C1 Sn1 Y2 (space group R-3m), neutral H(i), 28-atom host supercell, chemical potentials taken from the elemental phases; r2SCAN+SOC (remark: doubtful: it includes the strain energy of another functional's geometry); E_form -0.24 eV
S2 Se1 Te2 Zn5 (space group Cm); HSE06; lattice parameter a 13.55 Å; b 4.084 Å; cell length c 9.975 Å
NbPd4 (space group I4/m), neutral Pd vacancy, 40-atom cell; r²SCAN; average outward displacement of the defect's nearest neighbors -0.041 Å; max. displacement of host atoms 0.089 Å
Al1 Hf1 Ir2 Sr1 (space group I-4m2), (1 0 0) surface plane, t_film = 17.0 Å; HLE17; work function Φ 3.96 eV
Ta2TiO6 (space group P42/mnm); r²SCAN; lattice parameter a 4.780 Å; cell length c 9.101 Å
Co4 Ga1 Ge3 Y2 (space group C222), Sn(Ge) (4-fold site), 1 out of 9; LDA; N(E) within ~0.4 eV of EF 0.808 states/eV per atom
Hg1 Se3 Te1 Zn3 (space group P3m1), neutral O(i), 32-atom host supercell, chemical potentials taken from the elemental phases; MACE-MPA-0 (machine-learned potential); E_form 0.49 eV
layered perovskite Sr2RuO4 (space group I4/mmm), (100) surface, 5.7 Å film; GGA-PBEsol; surface formation energy 1.23 J/m²
Al3 Ga1 Hg2 Se4 (space group Cm); GGA-PBEsol; volumetric mass density 5.426 g/cm³; lattice parameter a 22.28 Å; b 3.719 Å; cell length c 6.439 Å; conventional-cell β 95.56 degrees; average nearest-neighbor distance around Ga (CN = 4) 2.479 Å
Ir3 Si1 (space group I4/mcm), Zn(Si), 1 out of 8; HSE03; N(E) within ~0.4 eV of EF 0.465 states/eV per atom
Al5 As1 P1 Sb3 (space group R3m), (11-20) surface plane, t_film = 6.3 Å; LDA; EA 4.98 eV
P2 S6 V1 (space group R3), free-standing 2D crystal, number of layers: 2; r2SCAN+rVV10; total magnetic moment per atom 0.11 μB per atom
Cu2HgI4 (space group P-42m), Al substituting for Hg, 1 in 4; GFN1-xTB (tight binding); calculated occupied-unoccupied gap 0.000 eV
Cd2 Cs1 K1 P2 (space group P-3m1), (11-20) surface plane, t_film = 6.6 Å; PET-MAD-S 1.6 (machine-learned potential); surface formation energy 0.52 J/m²
F6 Pb1 Zn1 (space group R-3), (11-20) surface plane, t_film = 13.1 Å; HISS+SOC (remark: doubtful: it includes the strain energy of another functional's geometry); surface formation energy 0.60 J/m²
HfTaNi6 (space group P-6m2), Pd substituting for Ni (site 1 of 2), 1 in 18; SOGGA; N(E) within ~0.4 eV of EF 0.448 states/eV per atom